Calculated properties

- orthorhombic Pd2PtSn2(100) (Cmc21), thickness t = 6.5 Å: DFT-HSE06 (remark: doubtful: it includes the strain energy of another functional's geometry) surface energy σ 1.18 J/m^2